Calculations on ScInCr2O8 (space group P-3m1) with N12 yield a strong optical absorption onset E_onset at 10 μm⁻¹ of 2.370 eV, a reflectance at 589 nm of 23.99 %, a RI at 589 nm of 2.918, an imaginary part of the refractive index at 589 nm of 0.079, a RI at 193 nm of 1.973 and an imaginary part of the refractive index at 193 nm of 1.432. With PET-OMAD-S (machine-learned potential), we obtain for CaCu2Al3 (space group P6/mmm) a cell volume per atom of 16.7 A^3/atom. Calculations on Au5In6Sb4 (space group P1) with hybrid DFT (HSE06) yield a DOS within ~0.4 eV of EF of 0.326 states/eV per atom. Calculations on Ru4CoNi3 (space group Imm2) with DFT (r2SCAN) yield a lattice parameter a of 2.632 Å, a unit-cell parameter b of 16.29 Å, a unit-cell parameter c of 4.556 Å, a ρ_calc of 10.87 g/cc, an average nearest-neighbour interatomic distance of 2.534 Å and a mean interatomic distance between cobalt and its 12 nearest neighbouring atoms of 2.584 Å. Calculations on Li4Al2GaBSe8 (space group C2) with DFT (r2SCAN) yield a calculated band gap Eg of 3.07 eV. With r2SCAN+D3(BJ), we obtain for an atomically thin sheet of TaWO4 (space group Cm) (1 layer) a WF of 7.31 eV. With HSEsol, we obtain for Ge substituting for Ga (12-fold site) in SrCoGa5 (space group P4/mmm) (1 in 20) a DOS within ~0.4 eV of EF of 0.283 states/eV per atom. Calculations on the (100) surface of stannite CuZn2InS4 (space group I-42m) (8.1 Å film) with HISS (remark: doubtful: it includes the strain energy of another functional's geometry) yield an E_surf of 1.12 J/m². With r2SCAN+D3(BJ), we obtain for GaSbSe2Te (space group P3m1) a DOS within ~0.4 eV of EF of 0.141 states/eV per atom. With DFT (PBEsol), we obtain for heazlewoodite (nickel subsulfide) a ΔEf of -0.47 eV atom⁻¹. As measured, Ni3S2 (R32) has a formation enthalpy of -216.3 kJ/mol (heazlewoodite, 298.15 K). With rVV10, we obtain for an atomically thin sheet of Te2Se (space group R3m) (1 layer) (remark: doubtful) an ionization energy of 5.88 eV. With DFT (PBEsol), we obtain for FeZn2 (space group I41/amd) a calculated band gap Eg of 0.00 eV. Calculations on HgZn2SSe2 (space group I-4m2) with DFT (PBEsol) yield an incompressibility of 64 GPa. With DFT (PBEsol), we obtain for BaSrAg8Zn2 (space group P-6m2) a C33 of 122.0 GPa, a C44 of 24.03 GPa, a highest Γ-point phonon frequency of the simulation cell of 209.8 cm-1, a SrAg4Zn–BaAg4Zn mixing energy (P-6m2 endmembers as reference) of -0.601 meV per atom, an isotropic Poisson ratio (VRH) of 0.343 and a longitudinal sound velocity vl (polycrystalline) of 3.621 km/s. Calculations on a (100) slab of Mn4RhCo3 (space group I4/mmm) (10.1 Å film) with PET-OMat-S (machine-learned potential) yield an E_surf of 2.24 J/m². Calculations on a (110) slab of VAu3 (space group P4/nmm) (8.8 Å film) with DFT (PBEsol) yield a calculated band gap Eg of 0.00 eV. Calculations on Ba4Cu4Co2O4SeS3 (space group Amm2) with hybrid DFT (HSE06) yield a magnetization M of 0.33 Bohr magnetons per atom. With WC, we obtain for a (100) slab of VMoTaO6 (space group P-421m) (9.5 Å film) a WF of 4.82 eV. Calculations on Mg2CdZn2Se5 (space group Imm2) with DFT (r2SCAN) yield a cell volume per atom of 25.3 A^3/atom. Calculations on strontium hexafluorogermanate (space group Immm) with hybrid DFT (HSE06) yield a lattice parameter a of 5.967 Å, a unit-cell parameter b of 5.955 Å, a unit-cell parameter c of 8.431 Å, a ρ_calc of 3.040 g/cc, an average nearest-neighbour interatomic distance of 1.877 Å and a mean interatomic distance between germanium and its 6 nearest neighbouring atoms of 1.800 Å. With r2SCAN+SOC, we obtain for Te on the Se site (site 3 of 3) in Nb2W2S5Se3 (space group P1) (1 in 6) (remark: doubtful: it includes the strain energy of another functional's geometry) an energy of substitution of 0.83 eV. With SevenNet-0 (machine-learned potential), we obtain for a neutral Au vacancy (4-fold site) in Sr2MgAu3Al4 (space group P-4m2) (30-atom cell, from the pure elements) an energy of formation of 2.34 eV. Calculations on Ti5In4Al (space group P4/mmm) with DFT (PBEsol) yield a DOS within ~0.2 eV of EF of 0.871 states/eV per atom, a shear modulus (VRH average) of 64.15 GPa, a Young's modulus (Voigt–Reuss–Hill average) of 161.5 GPa, a C11 of 199.7 GPa, a C12 of 54.75 GPa and a C13 of 82.99 GPa. Calculations on Fe8Zn (space group I4/mmm) with hybrid DFT (HSE06) yield a calculated band gap Eg of 0.00 eV. Calculations on neutral Ti on the Ga site (site 3 of 4) in Sc2TiGa9 (space group P4/mmm) (24-atom cell, from the pure elements) with rev-vdW-DF2 (remark: doubtful: it includes the strain energy of another functional's geometry) yield an energy of formation of 0.30 eV. With PET-OMat-S (machine-learned potential), we obtain for In2Ga3As3Sb2 (space group Cm) a cell volume per atom of 28.5 A^3/atom. With DFT-LDA, we obtain for the (110) surface of AgSn (space group I4/m) (15.0 Å film) a WF of 4.42 eV. With hybrid DFT (HSE06), we obtain for Fe on the Pt site in Cr3Si-type V3Pt (1 in 8) (remark: doubtful: it includes the strain energy of another functional's geometry) an energy of substitution of 2.40 eV. With DFT (PBEsol), we obtain for a slab model of the (001) surface of ZrNb2Mo2 (about 9 Å thick (on the ordered crystal's own axes), with W for the outermost Mo) a DOS within ~0.2 eV of EF of 1.141 states/eV per atom. Calculations on the (110) surface of BaSr2CrF8 (space group P-1) (7.1 Å film) with r2SCAN+rVV10 yield an E_surf of 0.45 J/m². With DFT (r2SCAN), we obtain for a (11-20) slab of Sr3SSe2 (space group P-3m1) (10.8 Å film) an ionization energy of 4.19 eV. Calculations on a (010) slab of LiSrAs (space group Pnma) (6.7 Å film) with DFT (PBEsol) yield an EA of 2.22 eV.